DFT results

YAgBi2S5 (space group Cmc21) | r2SCAN shifted to the HSE06 gap+SOC | refractive index at 589 nm (along a): 3.61 | refractive index at 589 nm (along b): 3.51 | refractive index at 589 nm (along c): 3.45
orthorhombic MgAgAuZn₂ (space group No. 63) | r²SCAN | energy of formation: -0.18 eV/atom
hexagonal Sc₆PdTe₂ (space group No. 189) | r²SCAN | volume: 22.2 Å³/atom
tetragonal CaAgFeF₆ (space group No. 102) | HSE06 | computed least direct gap: 3.45 eV
tetragonal CaMgPd₅P₂ (space group No. 123) | r²SCAN | resistivity times mean free path along worst axis: 29.8 ×10⁻¹⁶ Ω m²
rhombohedral CaMgZn₁₇ (space group No. 160) | r²SCAN | field gradient Vzz (Ca): 0.41 ×10²¹ V/m² | field gradient's asymmetry (Ca): 0.00 | quadrupole coupling size (Ca): 0.409 MHz | highest NQR line (Ca): 0.088 MHz | field gradient Vzz (Mg): 0.29 ×10²¹ V/m² | field gradient's asymmetry (Mg): 0.00
orthorhombic Ba₂BiCoO₅ (space group No. 36) | r2SCAN+U | energy above hull: 76 meV/atom | density: 6.61 g/cm³ | formation energy with spin-orbit coupling: -1.993 eV/atom
orthorhombic GdRhSi (space group No. 62) | r²SCAN | mean Bader basin volume (Gd): 16.8 Å³ | mean Bader basin volume (Rh): 20.8 Å³ | mean Bader basin volume (Si): 17.1 Å³
rhombohedral Ti₄CrCo₁₀Ge₅ (space group No. 166) | r²SCAN | computed band gap: 0.00 eV
tetragonal Ca₂MgIr₃Ge₄ (space group No. 115) | r²SCAN | nearest neighbours (Ir–Ge): 2.45 Å | nearest neighbours (Mg–Ge): 2.60 Å | nearest neighbours (Ca–Ge): 3.20 Å
rhombohedral Ni₃Zn₂P (space group No. 166) | r²SCAN | quadrupole coupling size (Zn): 15.1 MHz | highest NQR line (Zn): 4.53 MHz | field gradient Vzz (P): -4.31 ×10²¹ V/m² | field gradient's asymmetry (P): 0.00
monoclinic TbDyNBrCl₂ (space group No. 12) | r2SCAN+rVV10 | nearest neighbours (Dy–N): 2.22 Å | nearest neighbours (Tb–N): 2.30 Å | nearest neighbours (Dy–Cl): 2.74 Å | nearest neighbours (Tb–Cl): 2.76 Å | nearest neighbours (Dy–Br): 2.88 Å